DFT-r2SCAN gives C$_{\mathrm{O}}$ in MgAl$_2$O$_4$ spinel (remark: this charge state isn't settled) a distance from the C atom to its nearest neighbour, O (charge +6) of 1.28 Å and a displacement of the C atom from the lattice site (charge +6) of 2.58 Å.
DD-PBE0 on HSE06 geometries predicts that Li$_{\mathrm{Ga}}$–Va$_{\mathrm{O}}$ in monoclinic Ga$_2$O$_3$ (charge +2, spin 1, on the Ga site with 4 O at a mean 1.84 Å and the O site with 3 Ga at a mean 1.91 Å, about Cs symmetry, nucleus: Ga with 4 O at 1.82 to 1.86 Å, 3.3 Å from the atom with the most spin) has a quadrupole coupling eQVzz/h of ⁶⁹Ga of -19.8 MHz and a net spin on the atom (in its Voronoi cell) of -0.004 electrons.
HSE06 on r2SCAN geometries predicts that an In atom (bonded to 5 O; 3.72 Å from the defect) at an O vacancy holding one H (charge -1; as H on metal; the missing O was bonded to 3 In and 1 Zn; nearest metals In at 2.2 Å, In at 2.2 Å, Zn at 2.3 Å, In at 2.3 Å and In at 3.1 Å) in amorphous InZnO_x (In/Zn = 1/2) (remark: such values missed their lab check, which had only other elements; a learned potential made the glass; it may ionize in a larger cell; metals trap two of the electrons, and in HSE06 such forms are almost never as stable as charge +1) has a quadrupole coupling C_Q of ¹¹⁵In of 198 MHz.
ωB97M-V//ωB97X-D3(BJ) gives the gas-phase protolysis Cu(P(CH3)3)Cp + HCl → Cu(P(CH3)3)Cl + CpH (remark: this method missed its lab check on transition metals' reaction enthalpies) a reaction enthalpy at 298 K of -50.5 kJ/mol, a Gibbs energy of reaction at 100 °C and 1 bar of -57.2 kJ/mol, a Gibbs energy of reaction at 200 °C and 1 bar of -59.1 kJ/mol, a Gibbs energy of reaction at 300 °C and 1 bar of -60.9 kJ/mol and a Gibbs energy of reaction at 400 °C and 1 bar of -62.5 kJ/mol.
DFT (LDA) predicts that SnSSe (S-Sn-Se from the top) on GaSe in the AbbA BaC stacking (stacking notation starts at the bottom, capitals mark anions, common in-plane lattice imposed on the layers) (remark: not checked against measurements) has a valence band maximum relative to the vacuum above of -6.220 eV and a conduction band minimum relative to the vacuum above of -5.646 eV.
DFT (LDA) gives a 6-layer stack of BN in Ab Bc Ab Ca Ab Bc stacking (sites lettered from the bottom, anions in capitals) (remark: not checked against measurements) a lattice constant (fixed at the lone layer's) of 2.489 Å, an electrostatic potential step (vacuum above minus below) of 151.3 mV and an out-of-plane 2D polarization (positive upward) of 1.34 pC/m.
DD-PBE0 on HSE06 geometries predicts that In$_{\mathrm{Ge}}$–Va$_{\mathrm{Ge}}$ in diamond-cubic Ge (at the measured lattice, charge -2, spin 1/2, about C2h symmetry, nucleus: Ge with 4 Ge at 2.45 to 2.49 Å, 4.61 Å from the atom with the most spin, mean of 2 alike) (remark: probably depends on the cell's size; sensitive to the k-mesh) has a net spin on the atom (in its Voronoi cell) of -0.001 electrons.
r2SCAN+rVV10 gives the etch step (*O)3Si(CH3) + HF(g) + HF(g) → (*O)3SiF + CH4(g) + HF(g) (HF replacing CH3, with a second HF as the proton's relay) on (101) face of α-cristobalite SiO$_2$ carrying 4.9 Si-CH$_3$ per nm² (1.63 nm² supercell) (remark: charges from the smooth valence density) a Bader charge of the reacting Si atom at the transition state of 3.18 e and a Bader charge of the reacting C atom at the transition state of -0.70 e.
HISS gives Ta on Cd's site in zinc-blende CdTe (space group F-43m) (net spin 1 μB at charge +2 and 2 μB at charge +1) (remark: such values missed their lab check) an emission width at 0 K (electron capture at charge +2) of 0.16 eV.
r2SCAN+rVV10 gives a zero-bias junction of FE Hf$_{0.5}$Zr$_{0.5}$O$_2$(001) (Pca2_1) with Ti-terminated TiN(111) on both sides (8 cation planes thick, ordered alloy, rock-salt TiN strained to fit the film, abrupt single-domain model, polarization counted from cubic fluorite, with Mo in place of the metal of the electrode's first plane at its top interface, polarized toward the top interface, at the interface that the polarization points toward) (remark: not checked against measurements) a distance from the film's outermost cations to the electrode's first plane of 2.51 Å, a buckling of the electrode's first plane of 0.41 Å, a Bader charge of the nearer half of the electrode of 0.26 e/nm², a mean Bader charge of the film's outermost O of -1.27 e and a greatest height of the film's O beyond its outermost cations of 1.19 Å.
DFT-PBEsol predicts that Co (space group Fm-3m) (in tension along [100], other stresses relaxed) has a volume change (at 1% tensile strain) of 0.3 %, a volume change (at 2.5% tensile strain) of 0.8 %, a volume change (at 5% tensile strain) of 1.6 %, a volume change (at 7.5% tensile strain) of 2.6 %, a volume change (at 10% tensile strain) of 3.7 % and a volume change (at 12.5% tensile strain) of 5.0 %.
LAK with a full core hole on r2SCAN geometries predicts that an O atom (neighbours In at 2.14 Å (which has 5 O), In at 2.17 Å (6 O), In at 2.19 Å (5 O), In at 2.25 Å (5 O); 2.91 Å from the defect) at an O vacancy (charge +2; the missing O was bonded to 2 In and 2 Zn; nearest metals Zn at 2.0 Å, In at 2.2 Å, Zn at 2.3 Å, In at 2.4 Å and In at 3.6 Å) in amorphous InZnO_x (In/Zn = 2/1) (remark: such values missed their lab check; a learned potential made the glass; includes a lasting rearrangement of the glass) has a shift of the onset of the O K-edge absorption (relative to the same atom without the defect) of 0.00 eV and a shift of the centroid of the O K-edge absorption (relative to the same atom without the defect) of -0.13 eV.
rev-vdW-DF2 predicts that SiH3SiHSiH3 adsorbed on Si-terminated MnP-type RhSi(011) (axes b < a < c) precovered with 4.4 PF3 per nm² (1.58 nm² surface supercell) (remark: this method missed its lab check on clean surfaces; an adsorbed state may be short-lived; an adsorbate has partly split) has a change in adsorption energy from the clean surface (positive if weaker) of 2.04 eV.
DFT-HSE06 gives polar o-ZrO$_2$ co-doped with cation-site V (6.25%) and anion-site N (3.12%) (fully relaxed, one Zr$_{30}$V$_2$O$_{62}$N$_2$ special quasirandom structure (SQS), single-domain, x_1 along the long axis and x_3 along P, with P referenced to fluorite) (remark: not checked against measurements; functionals disagree widely) a piezoelectric constant d33 of -1.3 pm/V and a piezoelectric constant d33,f of a clamped film (along c) of -3.82 pm/V.
ωB97M-V//r2SCAN+rVV10 gives the etch step (*C)2(*CH)CH + H(g) → (*C)2CH2 + *CH• (H• breaking the C-C dimer bond) on diamond(100)-(2×1), with one H on each dimer atom (1.01 nm² cell) (remark: not checked against measurements; its electronic state is in doubt) an adsorption energy before reaction (negative if bound) of 0.06 eV.
r2SCAN+rVV10//rev-vdW-DF2 predicts that the surface reaction CHCC* → CCC* + H* on aluminum-terminated D023-ZrAl$_3$(110) (remark: not checked against measurements) has a reaction energy (each species adsorbed separately) of -0.30 eV.
PBEsol on r2SCAN+rVV10 geometries predicts that a slab model of the orthorhombic Pca21 Hf$_{0.5}$Zr$_{0.5}$O$_2$ (010) surface (free-standing, 6 cation layers) (polar axis c, Hf and Zr in alternate planes, 2×1 cell, bare, doped with 1 Ti for Hf per 53 Å² cell, dopants in the outermost cation layer) (remark: the same calculation in r2SCAN+rVV10 missed its lab check) has a segregation energy from the film's middle (negative if favorable) of -0.666 eV per Ti.
DFT-r2SCAN gives the Mn-O pair (Mn on Cu's site and interstitial O) in Cu (space group Fm-3m) (108-site supercell, 3.05 Å apart, sharing 3 host neighbours, O beside 6 Cu) a change in the relaxation volume on pairing of 0.0 Å³, a largest displacement of a host atom of 0.22 Å, a Bader charge of Mn of 0.73 e, a shortest Mn-Cu distance of 2.55 Å, a displacement of Mn off the lattice site of 0.03 Å and a Bader charge of O of -1.14 e.
LC-ωPBE-D3(BJ)/SMD//B3LYP-D4 predicts that the acid hydrolysis of the Ge-H bond of GeH$_2$(SiH$_3$)-H (a cluster model of SiGe) with H$_3$O⁺ in aqueous solution (adduct-free direct pathway, 1 M etchant, 3 added explicit waters) (remark: this method missed its lab check) has a Gibbs energy of the reactant complex relative to the separated reactants (25 °C) of 32.3 kJ/mol, a Gibbs energy of the transition state relative to the separated reactants (Ge-O forms, Ge-H breaks and 2 H transfers, 25 °C) of 154.2 kJ/mol and a Gibbs energy of the product complex relative to the separated reactants (25 °C) of 34.8 kJ/mol.
HSE06-D3(BJ)//r2SCAN+rVV10 predicts that a neutral Sn atom on C's site in bare diamond(001)-2×1 (surface cell area 1.01 nm²) (remark: r2SCAN+rVV10 missed its lab check; includes a rearrangement of the surface) has a segregation energy from the ninth atomic layer to the third atomic layer (between the dimer rows) (negative if favourable) of -4.20 eV and a segregation energy from the ninth atomic layer to the fourth atomic layer (under a dimer row) (negative if favourable) of 1.90 eV.
RPBE//rev-vdW-DF2 predicts that the reaction Al(acac)(CH3)* → Al(acac)* + CH3* on Al/Ru-terminated RuAl(110) (acac: acetylacetonate) (remark: this method puts whole depositions too far uphill) has a reaction energy (each species adsorbed separately) of -0.53 eV.
r2SCAN+rVV10 gives one Cl atom on isolated single-layer h-BN with a tetravacancy (N + 3 nearest neighbours) whose 6 rim atoms are O-substituted (at the landing position) a harmonic wavenumber of the guest with the sheet held still (highest mode) of 106 cm-1.
DFT-r2SCAN predicts that Si on P's site at the Ga core of the 90° Shockley partial in GaP (space group F-43m) (Burgers vector 1/6⟨112⟩, line along ⟨110⟩, glide plane (111), core structure: glide set, with the double-period reconstruction, one defect per 15.4 Å of line) (remark: not checked against measurements) has a transition level above the bulk valence band (0/-1, in the bulk) of 0.08 eV.
DFT-r2SCAN gives an O atom (bonded to 1 In and 3 Ga; to 1 In and 2 Ga without the defect; 2.96 Å from the defect) at interstitial H (charge -1; as H on metal; nearest metals In at 1.8 Å, In at 2.1 Å, Ga at 2.7 Å, In at 3.2 Å and Ga at 3.4 Å) in amorphous InGaO_x (In/Ga = 1/1) (remark: not checked against measurements; a learned potential made the glass; usually not the lowest form at this charge; includes a lasting rearrangement of the glass; without the cell's charged background, about 0.2 eV higher per unit of positive charge; with the core hole its sign may differ) an initial-state O 1s binding-energy shift (relative to its element's mean in the defect-free film) of 0.19 eV and an initial-state O 1s binding-energy shift (relative to the same atom without the defect) of 0.63 eV.